* ordered Sc0.75In0.25N [I4/mmm, #139]: DFT-r2SCAN a 4.547 angstrom, unit cell dimension c 9.123 angstrom, ρ 5.382 g/cm³, average nearest-neighbor distance ⟨dNN⟩ 2.248 angstrom, shortest N nearest-neighbour distance 2.203 angstrom, maximum distance from N to its first-shell neighbors 2.358 angstrom
* ordered Mg0.75Zn0.25O [C2/m, #12], +1.6% (010) biaxial strain: DFT-r2SCAN a 10.04 angstrom, b-axis lattice constant 2.961 angstrom, unit cell dimension c 5.245 angstrom, ρ 4.376 g/cm³, average nearest-neighbor distance ⟨dNN⟩ 2.111 angstrom, shortest O nearest-neighbour distance 2.102 angstrom